clean Ru(0001), surface Ru atom (bonded to 9 Ru, and to 2 C and Ru of the adsorbate; level with the adsorbate-free surface's top heavy atom) beside the adsorbed product of the step Ru(dmbd)(CO)3 → Ru(dmbd)(CO)2* + CO* (dmbd = 2,3-dimethylbutadiene), adsorbate coverage of 0.99 per nm² by r²SCAN ΔSCF on r²SCAN+rVV10 geometries (remark: its lab check passed, but had no case like this; the product may have lower forms) => binding energy Eb of the ruthenium 3d5/2 level with respect to the Fermi energy after calibration to one experimental line 279.80 eV, Ru 3d5/2 BE shift from the substrate signal -0.20 eV, Ru 3d5/2 BE shift from the substrate line (initial-state part only) -0.21 eV, final-state term of ΔEB(Ru 3d5/2) relative to the substrate peak 0.01 eV